Within r²SCAN, orthorhombic Sc3Ir4Ga (#47) is found to have a density of states at the Fermi energy of 0.13 per eV per atom.
Within r²SCAN+U, rhombohedral CsRa2Co2F9 (#160) is found to have a m* of holes parallel to the (001) plane of 38 m_e.